Calculated properties

1. SiO₂ (amorphous, low density), one Kr atom, bottleneck geometry for a single cell: centre to nearest atom of the empty glass 2.87 Å, ring composition 10 Si and 10 O, shortest guest–glass separation Kr···O 3.01 Å: transition-state theory on r2SCAN+rVV10 (remark: not checked against measurements; the glass is a bond-switching model; may hold only below about 10^5 Pa; uncertain by an order of magnitude or more; a real film may be far more permeable) log10 of the permeability in mol/(m s Pa) (that cell's, dilute gas, 25 °C) -14.5
2. hydrogenated amorphous silicon nitride (SiN:H) with 20% H (modelled as Si44N62H26), one H2 molecule, at one cell's bottleneck, in a ring of 6 Si and 6 N atoms, centred 1.23 Å from the nearest atom of the undisturbed glass, closest contact H to H 1.65 Å: transition-state theory on r2SCAN+rVV10 (remark: not checked against measurements; the glass is a bond-switching model; uncertain by an order of magnitude or more; a real film may be far more permeable) log10 of the permeability in mol/(m s Pa) (that cell's, dilute gas, 25 °C) -41.7, log10 of the permeability in mol/(m s Pa) (that cell's, dilute gas, 200 °C) -31.2, log10 of the permeability in mol/(m s Pa) (that cell's, dilute gas, 400 °C) -25.8